{"compound": "Sc7Pt2S2", "space_group": "Imm2", "method": "DFT (r2SCAN)", "mean net atomic charge of Sc from Bader analysis [e]": 1.38, "mean net atomic charge of Pt from Bader analysis [e]": -3.10, "mean net atomic charge of S from Bader analysis [e]": -1.71}